First-principles data

Ba3O9Ti2Zr (#123), +3% shear strain between [100] and [001] by rigid-ion Morse (force field) -> energy relative to the unstrained cell 4.181 meV/atom, shear stress 3.302 GPa
S2W, two-dimensional crystal, +0.75% biaxial strain in its plane by Stillinger-Weber (force field) -> energy relative to the unstrained cell 1.522 meV/atom, mean in-plane stress, positive in tension 1.132 N/m